Computed values

With DFT (LDA), we obtain for a neutral copper-site vacancy in ZrCu₂MgC₂ in P4/mmm (24-atom simulation cell) a density of states within about 0.4 eV of the Fermi energy of 0.478 states/eV per atom.
Calculations on ferroelectric lithium tantalate with DFT-PBEsol yield a lattice parameter a of 5.144 Å, a unit cell dimension c of 13.78 Å, a ρ of 7.442 g/cm3, an average nearest-neighbor distance of 1.945 Å and an average distance from Li to its 6 nearest neighbors of 2.162 Å. As measured, LiTaO3 (R3c) has a = 5.154, c = 13.783 Å (single crystal) and a density of 7.45 g/cm³ (trigonal, single crystal, 298 K).
With DFT-PBEsol, we obtain for Nb4Co4SnPb3 in P-43m a ρ of 10.59 g/cm3, an average nearest-neighbor distance of 2.569 Å, a lattice parameter a of 5.956 Å, an average distance from Sn to its 4 nearest neighbors of 2.550 Å and an average distance from Pb to its 4 nearest neighbors of 2.589 Å.
Calculations on the (110) surface of Pb2MgSeTe2 in I4mm (6.3 Å film) with DFT (r2SCAN) yield an average nearest-neighbor distance of 2.829 Å, a film thickness (nucleus to nucleus) of 3.511 Å and a minimum interatomic distance of 2.679 Å.
With DFT-PBEsol, we obtain for a baddeleyite titanium dioxide(010) slab (t_film = 4.9 Å) an EA of 3.8 eV. Experiment gives TiO2 (rutile, P42/mnm) an electron affinity of 3.9 eV (approximate).
Calculations on an ordered Ge₀.₂₅Si₀.₇₅(110) slab in Pmma (slab thickness 6.9 Å, H-passivated) with DFT (r2SCAN) yield a centre-to-centre vertical distance between the film's highest and lowest atoms other than hydrogen of 5.376 Å and a smallest separation between two non-hydrogen atoms of 2.336 Å.
With DFT (LDA), we obtain for ordered In₀.₇₅Ga₀.₂₅Te₀.₅Se₀.₅ in C2 (remark: doubtful: the gap is so narrow that the bands may be inverted) a me* of 0.44 m_e.
Calculations on an In₃Ni₂(101̄0) slab in P3̄m1 (t_film = 11.3 Å) with DFT-PBE yield a work function Φ of 4.4 eV.
Calculations on S substituting for Cl (next to 3 Ca and 3 Sr) in BaSrCa2N2Cl2 in R3m (1 in 8) with DFT-PBE yield a substitutional energy of 1.5 eV.
With WC, we obtain for a Ta₂TiSi₆(001) slab in C222 (t_film = 13.2 Å) (remark: doubtful: it includes the strain energy of another functional's geometry) a surface energy σ of 2.7 J/m^2.
Calculations on a nanosheet of ordered GaSe₀.₈₇₅S₀.₁₂₅ in Cm (thickness 1 layer) with DFT (LDA) yield an EA of 4.1 eV.
Calculations on ScLa in Pmma with DFT (r2SCAN) yield a density of states within about 0.4 eV of the Fermi energy of 1.216 states/eV per atom and a highest zone-center phonon frequency of the computed cell of 171.5 1/cm.
Calculations on a neutral Pt-on-Al antisite in Mo6PtAl in Pm-3 (32-atom cell) with DFT-PBEsol yield an average outward relaxation of the first-neighbor shell around the defect of 0.020 Å and a maximum host-atom displacement Δr_max of 0.020 Å.
With DFT-PBEsol, we obtain for a neutral vacancy in face-centered cubic titanium (27-atom simulation cell) a density of states within about 0.4 eV of the Fermi energy of 1.584 states/eV per atom.
Calculations on a WC-type niobium nitride(112̄0) slab in P6̄m2 (t_film = 5.9 Å) with DFT-PBEsol yield a density of states within about 0.2 eV of the Fermi energy of 0.582 states/eV per atom.
With DFT (r2SCAN), we obtain for MoNbTe₄ in P6̄m2 a density of states within about 0.4 eV of the Fermi energy of 0.438 states/eV per atom.